First-principles data

When an As dangling bond (backed by one Al, one Ga and one In) with added F near the interface of Al2O3 on As-terminated In0.5Ga0.5As(001) (0.8 Å into the In0.5Ga0.5As from interface 2, the lower As-terminated (001) face of In0.5Ga0.5As against Al2O3) is calculated with hybrid DFT (HSE06) (remark: one site in one model; a lower structure may be missing; the passivant doesn't stay bonded at the defect; the defect moves or rebonds away from this site; this method missed its lab check), the (-1/-2) charge transition level above the VBM of In₀.₅Ga₀.₅As is 0.36 eV.

We ran DFT (r2SCAN) on an O atom (bonded to 2 In, 1 Ga and 1 Zn at 1.93 to 2.27 Å) (the lower in coupling of 2 such) in InGaZnO₄ in the amorphous phase (defect-free, quenched sample 6) (remark: such values missed their lab check; a learned potential made the glass) and found that its ¹⁷O quadrupolar coupling constant C_Q is -2.22 MHz and its asymmetry parameter η of the electric field gradient tensor is 0.19.

When Rh(111) with adsorbed OSiO is calculated with rev-vdW-DF2, the net charge of the adsorbed species by Bader analysis is -0.27 e, the ΔΦ (after minus before adsorption) at one adsorbate per 1.01 nm² is 0.37 eV and the top harmonic vibrational frequency of the adsorbed species is 968 1/cm.

When CH₃N(CH₃)CH₂CHN(CH₂)CH₃* on Al/Co-terminated CoAl(110) is calculated with rev-vdW-DF2 (remark: this method missed its lab check), the E_f [CH₄(g)/NH₃(g)/H₂(g) reference] is 4.78 eV.